First-principles data

Within rev-vdW-DF2, a single Os adatom on monolayer MoSe2 (remark: the same calculation in r2SCAN+rVV10 missed its lab check on metal adatoms; the adatom is metastable, as it's lower once it enters or rearranges the surface) is found to have an energy of adsorption from the free atom (negative for stable adsorption) of -2.709 eV.
a lone Ru adatom on biaxially stretched single-layer WS$_2$ (1.5% tensile strain) was studied in rev-vdW-DF2 (remark: the same calculation in r2SCAN+rVV10 missed its lab check on metal adatoms), where its energy of adsorption from the free atom (negative for stable adsorption) equals -2.940 eV.
a lone Cl ad-atom on Au(100) was studied in r2SCAN+rVV10 (remark: not checked against measurements), where its energy of adsorption from the free atom (negative for stable adsorption) equals -2.877 eV.
Within rev-vdW-DF2, a lone Co ad-atom directly on TaC(100), with no layer in between (remark: the same calculation in r2SCAN+rVV10 missed its lab check on metal adatoms; functionals disagree on its spin) is found to have an energy of adsorption from the free atom (negative for stable adsorption) of -3.536 eV.
one Ta adatom on the W(110) surface biaxially compressed by 3% was studied in DFT (PBEsol) (remark: the same calculation in r2SCAN+rVV10 missed its lab check on metal adatoms), where its energy of adsorption from the free atom (negative for stable adsorption) equals -7.800 eV.
a single Cu adatom on Al(111) with Si in a quarter of its top layer was studied in r2SCAN+rVV10 (remark: this method missed its lab check on metal adatoms; the adatom is metastable, as it's lower once it enters or rearranges the surface; it's partly embedded in the top layer; the added element's arrangement is assumed), where its energy of adsorption from the free atom (negative for stable adsorption) equals -3.417 eV.
Within DFT (PBEsol), one Co atom adsorbed on two Rh monolayers grown pseudomorphically on Ru(0001) (remark: the same calculation in r2SCAN+rVV10 missed its lab check on metal adatoms; the added element's arrangement is assumed) is found to have an energy of adsorption from the free atom (negative for stable adsorption) of -4.666 eV.
Within rev-vdW-DF2, a lone O ad-atom directly on NiAl(110), with no layer in between (remark: not checked against measurements) is found to have an energy of adsorption from the free atom (negative for stable adsorption) of -6.264 eV.
Within rev-vdW-DF2, a single Cl adatom on monolayer 1T-HfS2 (remark: not checked against measurements) is found to have an energy of adsorption from the free atom (negative for stable adsorption) of -1.039 eV.
a single Zr adatom on Os(0001) was studied in r2SCAN+rVV10 (remark: this method missed its lab check on metal adatoms), where its energy of adsorption from the free atom (negative for stable adsorption) equals -7.349 eV.
a lone Co ad-atom on Re(0001) was studied in r2SCAN+rVV10 (remark: this method missed its lab check on metal adatoms), where its energy of adsorption from the free atom (negative for stable adsorption) equals -4.152 eV.
Within DFT (PBEsol), a single Ni adatom on Ag(111) under 3% of biaxial compression (remark: the same calculation in r2SCAN+rVV10 missed its lab check on metal adatoms) is found to have an energy of adsorption from the free atom (negative for stable adsorption) of -3.008 eV.